Within r2SCAN+SOC, LaPd2SbP(100) surface [P4/nmm] (8.9 Å film) is found to have a γ_surf of 0.94 J m-2. The (010) surface of Ti2VN3 [P21/m] (5.9 Å film) was studied in PET-OMAD-S (machine-learned potential), where its γ_surf equals 2.78 J m-2. VIr8Ni2(100) surface [C2/m] (19.5 Å film) was studied in PET-OMat-S (machine-learned potential), where its γ_surf equals 2.52 J m-2. Cs2ReFBr5(100) surface [I4mm] (11.2 Å film) was studied in hybrid DFT (HSE06) (remark: not the ground state), where its γ_surf equals 0.08 J m-2. SrCa4Ag2(100) surface [P21/m] (7.7 Å film) was studied in r2SCAN+SOC, where its γ_surf equals 0.59 J m-2. Mg4Rh2PtAu(10-10) surface [R-3m] (6.4 Å film) was studied in MACE-MPA-0 (machine-learned potential), where its γ_surf equals 1.41 J m-2. Within HISS, LaAu2AgAl2(11-20) surface [P-3m1] (11.0 Å film) (remark: doubtful: it includes the strain energy of another functional's geometry) is found to have a γ_surf of 1.16 J m-2. Within PET-OMAD-S (machine-learned potential), LaTaO4(001) surface [I41/a] (11.5 Å film) is found to have a γ_surf of 0.40 J m-2.